Task: estimate the MS-B86bl result for Y3IrCuNiAl3 (#190) (remark: doubtful: it includes the strain energy of another functional's geometry).
Answer: ΔHf -0.6 eV per atom